Computed values

compound; symmetry; case; method; remark; result
SSiTe; P2_1/c; -; r2SCAN+rVV10; -; cell volume per atom 29.1 Å³ per atom
strontium bismuth arsenide (Sr3BiAs); Pmmn; holes; r2SCAN+SOC; The undoped crystal's own electrons and holes change the coefficient by 10 μV/K or more up to 10¹⁹ per cm³ at 900 K, and the second set's often at heavier doping and lower temperature too. Those values hang on the gap, and on giving electrons and holes the same relaxation time. r2SCAN usually makes a gap too narrow. HSE06 gives these bands a gap of 0.89 eV; "maximum PF/τ at 300 K 4.1 ×10¹⁰ W/(m K² s); maximum PF/τ at 600 K 9.5 ×10¹⁰ W/(m K² s); maximum PF/τ at 900 K 15 ×10¹⁰ W/(m K² s)"
yttrium rhodium germanide (YRhGe2); Immm; -; r²SCAN; -; maximum phonon energy 34 meV
MgHg3Te4; P-43m; -; HSE06+SOC; -; "intrinsic Seebeck coefficient at 300 K with DOS scattering -765 μV/K; intrinsic Seebeck coefficient at 600 K with DOS scattering -368 μV/K; intrinsic Seebeck coefficient at 900 K with DOS scattering -240 μV/K"
white tin (Sn); -; -; r²SCAN; -; "unscreened plasma frequency 9.1 eV; rms Fermi velocity √⟨v_F²⟩ 1.40 ×10⁶ m/s; logarithmic average phonon frequency ω_log 8.7 meV; root-mean-square phonon energy ħω_2 weighted by electron–phonon coupling 10 meV; product λ⟨ω²⟩ of electron-phonon coupling strength and mean-square phonon energy 82 meV²; phonon energy ħω where cumulative λ(ω) reaches λ/2 9.4 meV"
niobium antimonide (NbSb2); C2/m; electrons; r2SCAN+SOC; The undoped crystal's own electrons and holes change the coefficient by 10 μV/K or more up to 10²⁰ per cm³ at 300 K, up to 10²⁰ at 600 K and up to 10²¹ at 900 K, and the second set's often at heavier doping and lower temperature too. Those values hang on the overlap, and on giving electrons and holes the same relaxation time. HSE06 gives these bands no gap; "absolute Seebeck coefficient S(T = 600 K) at doping level N = 1e+18 cm⁻³ -18 μV/K; absolute Seebeck coefficient S(T = 600 K) at doping level N = 1e+19 cm⁻³ -19 μV/K; absolute Seebeck coefficient S(T = 600 K) at doping level N = 1e+20 cm⁻³ -30 μV/K; absolute Seebeck coefficient S(T = 600 K) at doping level N = 1e+21 cm⁻³ -50 μV/K"
pyrite-type RuS2; Pa-3; -; r2SCAN+SOC; The undoped crystal's own electrons and holes change the coefficient by 10 μV/K or more up to 10¹⁸ per cm³ at 600 K and up to 10¹⁹ at 900 K, and the second set's often at heavier doping and lower temperature too. Those values, of which some even have their sign reversed, hang on the gap, and on giving electrons and holes the same relaxation time. r2SCAN usually makes a gap too narrow. HSE06 gives these bands a gap of 1.72 eV; "intrinsic Seebeck coefficient at 600 K with DOS scattering -671 μV/K; intrinsic Seebeck coefficient at 900 K with DOS scattering -427 μV/K"
double perovskite Ba2MgMoO6; -; T = 300 K; r²SCAN; -; "median mean free path of heat-carrying phonons 46 nm; median velocity of the phonons responsible for heat conduction 3.1 km s⁻¹; median τ_ph (heat carriers) 11 ps"
double perovskite Ba2O6SbSm; -; holes; HSE06; -; "absolute Seebeck coefficient S(T = 600 K) at doping level N = 1e+18 cm⁻³ 821 μV/K; absolute Seebeck coefficient S(T = 600 K) at doping level N = 1e+19 cm⁻³ 623 μV/K; absolute Seebeck coefficient S(T = 600 K) at doping level N = 1e+20 cm⁻³ 425 μV/K; absolute Seebeck coefficient S(T = 600 K) at doping level N = 1e+21 cm⁻³ 228 μV/K"
S3SeSn4; Pm; -; r2SCAN and r2SCAN+rVV10; -; "clamped-ion dielectric permittivity ε(∞) 13.1; ionic contribution to the dielectric constant 15.5; optical refractive index 3.63; n_max − n_min 0.258; reflectance in the transparent region below the gap 0.322; electronic contribution to the polarizability 38.7 Å³ per formula unit"
D019 Ti3In; P63/mmc; -; r²SCAN; -; "highest lattice vibrational frequency 271 cm-1; average phonon frequency 182 cm-1; Debye characteristic temperature from the first moment of the phonon spectrum 350 K; maximum phonon gap 0 cm-1; vibrational energy at 0 K 33.9 meV atom⁻¹; mass-specific isochoric heat capacity at 298 K 0.360 kJ/(kg K)"
lithium silver ruthenium oxide (LiAg3Ru2O6); C2/m; -; PBEsol+U; -; "clamped-ion dielectric permittivity ε(∞) 10.1; ionic contribution to the dielectric constant 3.75; optical refractive index 3.18; n_max − n_min 0.095; reflectance in the transparent region below the gap 0.272; electronic contribution to the polarizability 26.2 Å³ per formula unit"
TaMnCoAl intermetallic; F-43m; -; HSE06+SOC; -; S_undoped(900 K) 383 μV/K
zinc beryllium telluride (ZnBeTe2); I-42d; T = 300 K; r2SCAN+rVV10; -; "lattice thermal conductivity κ_L 17 W/m·K; κ_L (isotopically pure) 18 W/m·K; lattice thermal conductivity at a grain size of 100 nm 6.3 W/m·K; lattice contribution to the thermal diffusivity 11 mm²/s; constant-volume heat capacity 1.49 MJ/(m³ K); heat-capacity-weighted relative anharmonic linewidth (% of phonon frequency) 0.51"
melilite-type Be2Ho2O7Si; -; holes; HSE06; The holes are so heavy that they may hop rather than move in bands, which the calculation assumes; "maximum PF/τ at 300 K 16 ×10¹⁰ W/(m K² s); maximum PF/τ at 600 K 17 ×10¹⁰ W/(m K² s); maximum PF/τ at 900 K 17 ×10¹⁰ W/(m K² s)"
magnesium gold oxide (MgAu2O4); I4_1/a; holes; HSE06+SOC; -; "absolute Seebeck coefficient S(T = 600 K) at doping level N = 1e+18 cm⁻³ 754 μV/K; absolute Seebeck coefficient S(T = 600 K) at doping level N = 1e+19 cm⁻³ 556 μV/K; absolute Seebeck coefficient S(T = 600 K) at doping level N = 1e+20 cm⁻³ 363 μV/K; absolute Seebeck coefficient S(T = 600 K) at doping level N = 1e+21 cm⁻³ 181 μV/K"
beta-CdO4U; -; holes; HSE06+SOC; -; "maximum PF/τ at 300 K 19 ×10¹⁰ W/(m K² s); maximum PF/τ at 600 K 27 ×10¹⁰ W/(m K² s); maximum PF/τ at 900 K 28 ×10¹⁰ W/(m K² s)"
CdZn4Te4S; Imm2; -; r²SCAN; signs depend on the cell's orientation; "SHG coefficient d31 -45.4 pm/V; SHG coefficient d32 41.4 pm/V; SHG coefficient d33 -0.03 pm/V"
aluminum tungsten oxide (Al2WO6); P4_2/mnm; T = 600 K; r²SCAN; -; "frequency ω at which the normalized cumulative κ_L reaches 50% 89 cm-1; frequency ω at which the normalized cumulative κ_L reaches 90% 329 cm-1"
thallium holmium telluride (TlHoTe2); R-3m; T = 300 K; r2SCAN+rVV10; -; "50% quantile of the κ_L-weighted phonon frequency distribution for a 100 nm grain size 33 cm-1; 90% quantile of the κ_L-weighted phonon frequency distribution for a 100 nm grain size 114 cm-1"
B12H12Sr; P31c; -; HSE06; -; "clamped-ion dielectric permittivity ε(∞) 2.91; optical refractive index 1.70; n_max − n_min 0.009; reflectance in the transparent region below the gap 0.068; electronic contribution to the polarizability 22.8 Å³ per formula unit"
B2CLaRh2; I4/mmm; -; r²SCAN; -; "superconducting T_c for a Coulomb pseudopotential of 0.10 0.00 K; superconducting T_c for a Coulomb pseudopotential of 0.16 0.00 K"
manganese vanadium oxide (Mn2V3O8); C2/m; T = 600 K; r2SCAN+U; -; "a-axis phonon thermal conductivity κ_ph 2.7 W/m·K; lattice thermal conductivity along the b axis 2.8 W/m·K; κ_lat (c axis) 3.8 W/m·K"
AgSbO3; C2/m; at 600 K; r²SCAN; -; "frequency ω at which the normalized cumulative κ_L reaches 50% 66 cm-1; frequency ω at which the normalized cumulative κ_L reaches 90% 365 cm-1"